Computed values

* CsCdN3O6 (R3, no. 146), point defect N(i) (q = 0), 33-site supercell, all Δμ = 0 relative to the elemental phases: SevenNet-l3i5 (machine-learned potential) formation energy E_f 1.21 eV
* Pb7SnSe8 (P-1, no. 2), point defect Sn(Se) (q = 0) (site 4 of 4), 32-site supercell, all Δμ = 0 relative to the elemental phases: AM05 (remark: doubtful: it includes the strain energy of another functional's geometry) formation energy E_f 2.56 eV
* Mn3Fe8Si5 (Pm-3m, no. 221), point defect Si(Fe) (q = 0), 32-site supercell, all Δμ = 0 relative to the elemental phases: r2SCAN (remark: doubtful) formation energy E_f 1.15 eV
* LaAg5Zn7 (C2, no. 5), point defect V(Ag) (q = 0) (site 1 of 3), 26-site supercell, all Δμ = 0 relative to the elemental phases: HSE06 (remark: doubtful: it includes the strain energy of another functional's geometry) formation energy E_f 0.12 eV
* Ca5Cu2In (Fmmm), neutral In vacancy, 32-atom cell, from the pure elements: HSE06 (remark: doubtful: it includes the strain energy of another functional's geometry) formation energy E_f 1.84 eV
* HfPt2O6 (P-31m), neutral Pt vacancy, 27-atom cell, from the pure elements: r2SCAN+D3(BJ) formation energy E_f 5.09 eV
* LaPdNi3B (P6/mmm, no. 191), point defect V(La) (q = 0) (18-fold site), 36-site supercell, all Δμ = 0 relative to the elemental phases: r2SCAN formation energy E_f 2.74 eV
* BaYSe2F (P4/mmm, no. 123), point defect V(Y) (q = 0), 30-site supercell, all Δμ = 0 relative to the elemental phases: HSE06 (remark: doubtful: it includes the strain energy of another functional's geometry) formation energy E_f 10.46 eV
* TaPd9Ga2 (P4/mmm), neutral Pd-on-Ta antisite, 48-atom cell, from the pure elements: BEEF-vdW (remark: doubtful: it includes the strain energy of another functional's geometry) formation energy E_f 2.10 eV
* ScNi6P4 (P-6m2, no. 187), point defect Sc(Ni) (q = 0) (4-fold site), 33-site supercell, all Δμ = 0 relative to the elemental phases: LDA (remark: doubtful: it includes the strain energy of another functional's geometry) formation energy E_f 0.43 eV
* In4Al4As5Sb3 (Cm, no. 8), point defect Al(As) (q = 0) (site 3 of 5), 32-site supercell, all Δμ = 0 relative to the elemental phases: PBEsol (remark: doubtful: it relaxed to a cell whose proportions differ from the given one's by over 8%) formation energy E_f 1.73 eV
* Ba2SrB2O6 (C2/m, no. 12), point defect Ba(i) (q = 0), 33-site supercell, all Δμ = 0 relative to the elemental phases: r2SCAN formation energy E_f 4.96 eV